Simulation summary

[r2SCAN] Cs₂MgGeTe₄ (I4̄2m): calculated energy gap = 1.29 eV
[HSE12] TaHfC₂ (R3m): calculated energy gap = 0.00 eV
[r2SCAN+SOC] Ca₂AgIn (P4/mmm): volume = 26.7 A^3/atom
[SevenNet-0 (machine-learned potential)] ScHfNbO₆ (P3̄1c): enthalpy of formation = -3.14 eV per atom
[r2SCAN+D3(BJ)] Y₂LuAlS₆ (R3): static dielectric constant = 15.7
[HSE06] RbMgCl3 (Pm-3m) (remark: without LO-TO splitting): highest Γ-point phonon frequency = 248 cm-1
[PET-MAD-S 1.6 (machine-learned potential)] La₂PtAl₃ (R3̄m), external pressure of 1 GPa: volume = 20.7 A^3/atom
[PBEsol] TaNi₆Sn (P4/mmm), (110) in-plane biaxial strain of +2%: volume = 12.5 A^3/atom
[r2SCAN+D3(BJ)-ATM] CsK₄CuO₂Se (P4/mmm), [001] axis strained uniaxially by +0.75%: E_strained − E_unstrained = 0.279 meV atom⁻¹, applied uniaxial stress (σ > 0 for tension) = 0.413 GPa
[HSE06] NbCoNiAl (F4̄3m): net magnetic moment μ = 0.62 μ_B/atom
[HSE06] RbKAgNbO₄ (I4̄): density = 3.939 g/cm³, average nearest-neighbor distance = 2.135 angstrom, cell length a = 5.642 angstrom, c = 10.31 angstrom, avg. distance from K to its 4 NNs = 2.718 angstrom, avg. distance from Rb to its 4 NNs = 2.768 angstrom
[PBE0] InGaAl2N4 (C2/m), at 8 GPa: calculated energy gap = 4.48 eV
[HSE12] SrCaSi (P4₂/mmc): calculated minimum direct band gap = 0.790 eV
[HSE06] RuCu₂Al₄ (I4/mmm) (remark: doubtful: it includes the strain energy of another functional's geometry): enthalpy of formation = -0.38 eV per atom
[PBEsol] YIn2GaN4 (Pmm2): Debye characteristic temperature from elastic data = 370.5 K
[PET-OMAD-S (machine-learned potential)] Al3PAsSb (P3m1): wavenumber of the lowest-lying optical phonon at the Brillouin zone centre (negative if imaginary) = 36.89 cm-1